Compound  System  Method  Remark  Result
near-interface oxygen vacancy in a-Al2O3/a-InGa3Zn2O8  0.4 Å into the amorphous Al2O3 from interface 2  HISS  one site in one model; a metastable level in HSE06; a nearby site is lower; a lower state of another sort isn't counted; the same calculation in HSE06 missed its lab check  ε(+1/0) − E_VBM, a-InGa3Zn2O8 3.34 eV
near-interface oxygen vacancy in a-HfO2/a-InGa3Zn2O8  2.0 Å into the amorphous HfO2 from interface 1, at a site bonded to 3 Hf + 1 Zn  HISS  one site in one model; one charge is only metastable; includes a wider rearrangement of the stack; a lower structure may be missing; the same calculation in HSE06 missed its lab check  ε(+2/0) − E_VBM, a-InGa3Zn2O8 5.39 eV